The initial uptake of tetrakis(dimethylamido)hafnium after the inhibitor acetylacetone (enol) (100 Pa; a layer with a one-molecule gap in each cell wherever it stays) on clean Pt(111) vs. amorphous HfO2 with 6.7 OH/nm² (precursor at 10 Pa) was studied in transition-state theory on r²SCAN+rVV10 (no better than guessing on published processes) (remark: this method missed its lab check on sticking probabilities; first steps on ideal surfaces, not a film's selectivity; one patch of a glass that a learned potential made; the limits are for a further step that takes 1 s or no time; this approach missed its lab check on selectivity; uptake on HfO2 is rough; uptake on Pt(111) may be too high), where its lower limit of log10 of the uptake rate on Pt(111) over that on HfO2 (150 °C) equals 7.3, its lower limit of log10 of the uptake rate on Pt(111) over that on HfO2 (250 °C) equals 7.0, its lower limit of log10 of the uptake rate on Pt(111) over that on HfO2 (350 °C) equals 6.0, its upper limit of log10 of the uptake rate on Pt(111) over that on HfO2 (150 °C) equals 18.0, its upper limit of log10 of the uptake rate on Pt(111) over that on HfO2 (250 °C) equals 16.3 and its upper limit of log10 of the uptake rate on Pt(111) over that on HfO2 (350 °C) equals 13.8.